DFT results

[r2SCAN meta-GGA] monoclinic Al3YN4 (31-3) surface [Cm, monoclinic], N-terminated, with YAl3N2 beneath, from the bulk band edges: CBM depth below vacuum = 1.38 eV